Computed values

1. (001) monoclinic AgPd7O12 surface [P2/m], slab: large: r²SCAN adsorption energy of OH by r2SCAN 0.84 eV, adsorption energy of OOH by r2SCAN 3.97 eV, adsorption energy of OH less that of OOH by r2SCAN -3.13 eV
2. MnSiN2 [Pna21]: HSE06 largest atomic moment 4.01 μB, magnetisation 0.00 T, lead of parallel spins over the best other order -197 meV per magnetic atom
3. (11-20) hexagonal SrCu2Al3 surface [P6/mmm]: r²SCAN surface energy 1.22 J/m²
4. orthorhombic La3ScNi4 [Pmm2]: r²SCAN mean surface energy of the equilibrium shape 0.84 J/m², share of the equilibrium shape on its main form of face 38 %, flatness of the equilibrium shape 1.58, elongation of the equilibrium shape 1.07, sphericity of the equilibrium shape 0.89, formation energy of a 5 nm particle -0.128 eV per atom